Computed values

| crystal | case | functional | remark | minimum C–C bond length [Å] | longest C–C bond [Å] | bond distance r(C–C) to the adsorbate [Å] |
|---|---|---|---|---|---|---|
| bare diamond(100), with symmetric dimers (2×1) | surface C atom (bonded to 3 C, and to C of the adsorbate; 0.1 Å above the adsorbate-free surface's top heavy atom; one of 3 alike) beside intact adsorbed acetylacetone (enol), 0.99 nm⁻² coverage | r2SCAN+rVV10 | at best metastable, as a reacted form is lower | 1.53 | 1.59 | 1.59 |